Calculated properties

Formula; Case; Method; Remark; Result
dried amorphous SiO2, with strained, exposed Si and 1.4 free OH per nm²; intact adsorbed HfI4, coverage 0.69 per nm²; r2SCAN on r2SCAN+rVV10 geometries; "one small patch, and a learned potential made the glass; the surface is metastable, as it has a lower form; at best metastable, as a reacted form is lower"; change in vacuum level on adsorption (after minus before) 0.20 eV
CH2C(C)C(C)CH2O* + O* → CH2C(C)C(C)CHO* + OH* step on the (0001) surface of Ru; -; optB88-vdW//rev-vdW-DF2; not checked against measurements; energy change of the surface reaction, each species adsorbed on its own 0.51 eV
MoO2Cl2 adsorbed on NH2/NH3-terminated GaN(0001), 3 NH2 and 1 NH3 per 4 top Ga atoms; non-dissociative adsorption, θ = 0.95 nm⁻²; r2SCAN+rVV10; the slab has an unscreened polarization field; "q_ads (Bader, net) -0.22 e; shift in the local vacuum level above the surface upon adsorption 1.25 eV"
rutile TiO2 with 1 Al for Ti and 1 F for O in 8 formula units; lowest arrangement found, (001) film at 0% biaxial strain, space group Cm; HSE06 on r2SCAN+rVV10 geometries; not checked against measurements; calculated electronic band gap 3.65 eV
Ge-doped wurtzite GaN with Ge on 18.8% of cation sites and charge-compensating vacancies on 6.25% of cation sites; no applied stress, one quasirandom Ga36Ge9N48 supercell, single-domain homogeneous reversal by way of the h-BN-type structure; r2SCAN+rVV10; not checked against measurements; "ferroelectric switching energy barrier 397.2 meV per formula unit; energy difference between the reversed and initial states at fixed dopant positions 7.9 meV per formula unit; spontaneous polarization Ps (half the switched charge along c) 135.6 μC/cm2"
the gas-phase reaction Ru(C2H5)Cp(CO)2 + HOSiH2OSiH2OH → Ru(OSiH2OSiH2OH)Cp(CO)2 + C2H6; "second reactant: a molecular model of a pair of neighbouring silanols; surface modeled: silica"; transition-state theory with Eckart tunneling on r2SCAN-D4//ωB97X-D3(BJ); "not checked against measurements; a proton relay through the neighboring OH wasn't searched, and can be far lower; a lower saddle may exist"; "log10 of the high-pressure-limit rate constant (cm³ molecule⁻¹ s⁻¹) at 100 °C -35.9; log10 of the high-pressure-limit rate constant (cm³ molecule⁻¹ s⁻¹) at 200 °C -31.9; log10 of the high-pressure-limit rate constant (cm³ molecule⁻¹ s⁻¹) at 300 °C -29.2; log10 of the high-pressure-limit rate constant (cm³ molecule⁻¹ s⁻¹) at 400 °C -27.4"
one H2 molecule on free-standing monolayer 1H-MoS2 with one S vacancy in the upper face; -; HSE06-D3(BJ) on r2SCAN+rVV10 geometries; "r2SCAN+rVV10 missed its lab check on the few such cases measured; the molecule can also react with the sheet"; adsorption energy (in its physisorption well on the upper side, negative if bound) -0.109 eV
isolated He⁰–Pt⁰ atom pair; lowest electronic state obtained, classical binary collision, repulsive part of the potential only, energy in the centre-of-mass frame; scalar-relativistic ωB97M-V; not checked against measurements; "elastic momentum-transfer cross section Qm at 100 eV 1.67 Å²; elastic momentum-transfer cross section Qm at 300 eV 0.909 Å²; elastic momentum-transfer cross section Qm at 1000 eV 0.401 Å²; elastic momentum-transfer cross section Qm at 3000 eV 0.161 Å²"
amorphous SiO_x (x = 1.5) in a supercell of composition Si44O66; reaction Si-O + HF → Si-F + H-O of one molecule with one Si-O bond, single 1.66 Å Si-O bond singled out for a low TS, attacked Si center bearing 3 O and 1 Si, outgoing O attached to 2 Si with its other bond 121° from the one that breaks; rev-vdW-DF2 on r2SCAN+rVV10 geometries; "barely checked against measurements; the glass is a bond-switching model; probably about 0.2 eV too low, to judge by coupled cluster on molecules; the highest of 2 saddles"; "reaction barrier measured from the free molecule and the empty glass 0.27 eV; activation energy Ea from the lowest-energy pre-reaction state at the bond 0.71 eV"
Si(100)-(2×1)-H phase with all dimers doubly occupied as H–Si–Si–H; "band of the rock of CH3 bonded to N (the highest in wavenumber of 3 such; 2 modes per cell) at the reacting site after the step Si-H* + HfCp(NMe2)3 → Si-Hf(C5H5)(NMe2)2* + HNMe2, slab model with a cell area of 1.2 nm²"; GGA-PBEsol; "not checked against measurements; the product may have lower forms; rough, from few k-points"; IR intensity per cell summed over both in-plane directions 84 km/mol
Σ5 (001) twist grain boundary in bcc Mo; -; RPBE; not checked against measurements; separation work 4.06 J m-2
gallium(III) arsenide (GaAs); H(i)–V(As) pair, charge -1, spin 1/2, about C1 symmetry, nucleus: Ga with 3 As at 2.49 to 2.67 Å, 1 Ga at 2.73 Å and 1 H at 2.77 Å, 3.62 Å from the atom with the most spin; PBEsol on HSE06 geometries; this charge is never the stable one; Voronoi atomic spin population ρ 0.046 electrons